r2SCAN predicts that a (101̄0)-oriented film of TiMoN₂ (approximately 7 Å thick, with C on the outermost N sites) has a density of states within about 0.2 eV of the Fermi energy of 0.454 states/eV per atom.

PBEsol gives CsRb3Cl4 [Im-3m] a polycrystalline longitudinal sound velocity of 3.114 km/s, a transverse acoustic velocity vT in polycrystalline form of 1.779 km/s and a θD from the mean sound velocity of 188.0 K.